Calculated properties

bcc W(001)/N (8.3 atoms/nm²)/bcc W(001) interface, from bottom to top, no twist between close-packed directions by r2SCAN (remark: an idealized interface) => net Bader charge per area of the N -12.5 e/nm²